According to PBEsol ΔSCF on r²SCAN+rVV10 geometries, a surface Ti atom (bonded to H and 5 N; 0.1 Å below the adsorbate-free surface's top heavy atom; one of 2 alike) beside intact adsorbed SiH3Cl on bare (100) face of TiN (at a coverage of 0.86/nm²) (remark: its lab check passed, but had no case like this; its calibration, in a metal, may not carry over; at best metastable, as a reacted form is lower) has a Ti 2p3/2 binding energy (referenced to the Fermi level, calibrated to one measured line) of 454.73 eV.
At the PBEsol ΔSCF on r²SCAN+rVV10 geometries level, a Ti atom (in C9H21O3Ti; bonded to 3 O, and to 2 O of the surface) of the adsorbed product of the step Ti(OiPr)4 → Ti(OiPr)3* + OiPr* on bare monoclinic HfO2(-111) (coverage 0.76 per nm²) (remark: its lab check passed, but had no case like this; its calibration, in a metal, may not carry over; the product may have lower forms; less sure, as electrons probably drifted into a level that the hole pulls down; less sure for a transition metal in a compound) shows a Ti 2p3/2 core ionization energy (relative to the vacuum level of the surface with no adsorbate, calibrated using one experimental peak) of 462.48 eV.
At the r²SCAN ΔSCF on r²SCAN+rVV10 geometries level, a surface Ti atom (bonded to 5 O, and to Cl of the adsorbate; 1.6 Å below the adsorbate-free surface's top heavy atom; one of 2 alike) beside intact adsorbed SiHCl3 on surface-hydroxylated anatase TiO2(001) (4.7 OH_t/nm²) (at a coverage of 0.78/nm²) (remark: its lab check passed, but had no case like this; the real surface's full reconstruction is left out; its calibration, in a metal, may not carry over; less sure for a transition metal in a compound) shows a Ti 2p3/2 core ionization energy (relative to the vacuum level of the surface with no adsorbate, calibrated using one experimental peak) of 463.46 eV.
At the PBEsol ΔSCF on r²SCAN+rVV10 geometries level, a surface Ti atom (bonded to 8 Si, and to Cl of the adsorbate; 0.1 Å above the adsorbate-free surface's top heavy atom; one of 3 alike) beside reacted GaCl3 (split into Ga (on Si) and 3 × Cl (on Ti)) on bare C54-phase TiSi2(001) (at a coverage of 0.64/nm²) (remark: its lab check passed, but had no case like this; the thin slab distorts; the surface is metastable, as it has a lower form; its calibration, in a metal, may not carry over; other products may be lower) shows a Ti 2p3/2 binding energy (referenced to the Fermi level, calibrated to one measured line) of 454.15 eV.
At the PBEsol ΔSCF on r²SCAN+rVV10 geometries level, a Ti atom (bonded to 4 O, and to N of the surface) of intact adsorbed Ti(OMe)4 on β-Si3N4 (0001) with surface densities of 6.0 nm⁻² for NH2 and 6.0 nm⁻² for NH (at a coverage of 0.67/nm²) (remark: its lab check passed, but had no case like this; its calibration, in a metal, may not carry over; less sure, as electrons probably drifted into a level that the hole pulls down; less sure for a transition metal in a compound) shows a Ti 2p3/2 core ionization energy (relative to the vacuum level of the surface with no adsorbate, calibrated using one experimental peak) of 460.96 eV.
According to PBEsol ΔSCF on r²SCAN+rVV10 geometries, a surface Ti atom (bonded to 9 Ti, and to N and C of the adsorbate; 0.3 Å above the adsorbate-free surface's top heavy atom) beside reacted SiMe3(NMe2) (split into C5H14NSi (on Ti) and H (on Ti)) on clean Ti(0001) surface (at a coverage of 0.84/nm²) (remark: its lab check passed, but had no case like this; other products may be lower) has a Ti 2p3/2 binding energy (referenced to the Fermi level, calibrated to one measured line) of 453.86 eV and a Ti 2p3/2 binding energy shift relative to the substrate peak of 0.13 eV.
At the HSE06 ΔSCF on r²SCAN+rVV10 geometries level, a Ti atom (in C6H18N3Ti; bonded to 3 N, and to O of the surface) of the adsorbed product of the step O-H* + Ti(NMe2)4 → O-Ti(NMe2)3* + HNMe2 on germanium (100) surface (2×1) whose dimers each carry one hydrogen atom and one OH group, with all the groups on the same side of the row (at a coverage of 0.78/nm²) (remark: its lab check passed, but had no case like this; its calibration, in a metal, may not carry over; the product may have lower forms; less sure, as electrons probably drifted into a level that the hole pulls down; less sure for a transition metal in a compound) shows a Ti 2p3/2 core ionization energy (relative to the vacuum level of the surface with no adsorbate, calibrated using one experimental peak) of 460.39 eV.
At the PBEsol ΔSCF on r²SCAN+rVV10 geometries level, a Ti atom (in Br4Ti; bonded to 4 Br, and to 4 Mo of the surface) of reacted TiBr4 (split into Br2Ti (on Mo) and 2 × Br (on Mo)) on bare Mo(110) (coverage 0.89 per nm²) (remark: its lab check passed, but had no case like this; its calibration, in a metal, may not carry over; other products may be lower; less sure for a transition metal in a compound) shows a Ti 2p3/2 binding energy (referenced to the Fermi level, calibrated to one measured line) of 454.18 eV.
According to PBEsol ΔSCF on r²SCAN+rVV10 geometries, a Ti atom (bonded to 4 I, and to 4 Ir of the surface) of intact adsorbed TiI4 on clean Ir(111) surface (at a coverage of 0.98/nm²) (remark: its lab check passed, but had no case like this; partly dissociated, with a bond stretched by over 18%; its calibration, in a metal, may not carry over; at best metastable, as a reacted form is lower; less sure for a transition metal in a compound) has a Ti 2p3/2 binding energy (referenced to the Fermi level, calibrated to one measured line) of 454.46 eV.
At the LAK ΔSCF on r²SCAN geometries level, a Ti atom (bonded to 6 N at 2.08 to 2.37 Å; bonded to the added N; in the electrode's outer plane) at N on O's site (2.4 Å into the amorphous HfO2 from the electrode's outer plane) in a stack of amorphous HfO2 sandwiched between TiN(001) electrodes (remark: atoms' shifts narrowly missed their lab check; one small model of the interface; the stack has a lower, rebuilt form; includes a wider rearrangement of the stack) shows a Ti 2p3/2 BE (vs. EF, calibrated to one measured line) of 455.07 eV and a shift in the titanium 2p binding energy from its average in the interior of the electrode in the structure without the defect of 0.01 eV.
At the r²SCAN ΔSCF level, a Ti atom (bonded to 1 H at 2.03 Å, 2 C at 2.10 to 2.11 Å and 2 Al at 2.80 to 2.96 Å; bonded to the added H; 4.1 Å into the electrode from the electrode's other outer plane) at interstitial H (4.1 Å into the electrode from the electrode's outer plane) in a stack of Ti3AlC(001)/m-HfO2(001)/Ti3AlC(001) MIM structure (remark: atoms' shifts narrowly missed their lab check; one small model of the interface; the stack's own moments are left out) shows a Ti 2p3/2 BE (vs. EF, calibrated to one measured line) of 454.21 eV and a shift in the titanium 2p binding energy from its average in the interior of the electrode in the structure without the defect of 0.04 eV.
According to PBEsol ΔSCF on r²SCAN geometries, a Ti atom (bonded to 5 N at 2.05 to 2.16 Å; 2.2 Å from the defect's centre; 4.3 Å into the electrode from the electrode's other outer plane) at an N vacancy (4.3 Å into the electrode from the electrode's outer plane) in a stack of TiN(001)/a-Al2O3/TiN(001) stack with 5.2 extra O atoms per nm² (remark: atoms' shifts narrowly missed their lab check; one small model of the interface; the stack has a lower, rebuilt form) has a Ti 2p3/2 BE (vs. EF, calibrated to one measured line) of 455.20 eV, a shift in the titanium 2p binding energy from its average in the interior of the electrode in the structure without the defect of -0.29 eV, an initial-state (IS) core-level shift ΔEIS of Ti 2p, with the mean binding energy inside the electrode of the defect-free system taken as zero of -0.33 eV and a Ti 2p CLS, final-state part (ref. electrode interior mean, no defect) of 0.04 eV.